compound & space group & theory & result \\
\hline
AlTi$_{2}$VO$_{6}$ & #1 & r2SCAN+U & electron m* at 10° relative to [011] 6.9 mₑ; electron m* at 10° relative to [11$\bar{1}$] 8.2 mₑ; electron m* at 14° relative to [1$\bar{1}$1] 12 mₑ \\
C6H22Cl7N4Rh & C2/c & r2SCAN+rVV10 & electron effective mass along [001] 0.89 mₑ; electron effective mass along b 1.6 mₑ; effective mass of electrons normal to the (100) plane 31 mₑ \\